First-principles data

- h-boron nitride [P63/mmc, #194], complex formed by a boron-on-nitrogen antisite and a nitrogen-on-boron antisite (B_{N}–N_{B}), at the measured lattice, charge -1, spin 1/2, about C1 symmetry, nucleus: B with 3 N at 1.46 to 1.49 Å, 4.88 Å from the atom with the most spin: DD-PBE0 on HSE06 geometries (remark: this charge is never the stable one) isotropic ¹¹B hyperfine coupling a 3.27 MHz, axial ¹¹B hyperfine coupling b (A∥ = a + 2b) 2.04 MHz, quadrupole coupling eQVzz/h of ¹¹B 3.07 MHz, net spin on the atom (in its Voronoi cell) 0.029 electrons